Calculated properties

| Crystal | System | Method | Remark | Core-level In 3d5/2 binding energy (from the vacuum level of the adsorbate-free surface, calibrated to one measured line) [eV] |
|---|---|---|---|---|
| α-cristobalite SiO2(101) with 4.9 OCH3 per nm² | In atom (in C2H6In; bonded to 2 C, and to O of the surface) of reacted InMe3 (split into C2H6In (on O) and C2H6 (with CH3 from the slab, with no bond to the surface)), coverage 0.61 per nm² | HSE06 ΔSCF on r2SCAN+rVV10 geometries | its lab check passed, but had no case like this; its calibration, in a metal, may not carry over; other products may be lower | 449.59 |